Computed values

Q: What does r2SCAN+rVV10 give for the band of the umbrella of CH3 bonded to Si (3 modes per cell) at the reacting site before the step O-SiMe3* + ZrCp(NMe2)3 → O-Zr(C5H5)(NMe2)2* + SiMe3(NMe2) (earlier: SiMe3(NMe2) binds at O-H and loses NMe2 as HNMe2) on (101) surface of α-cristobalite SiO$_2$ with 4.9 Q³ silanols/nm² (1.6 nm² cell) (remark: such values missed their lab check in r2SCAN+rVV10)?
A: The harmonic wavenumber (intensity-weighted mean) is 1272 cm-1 and the harmonic wavenumber with D in place of H is 1013 cm-1.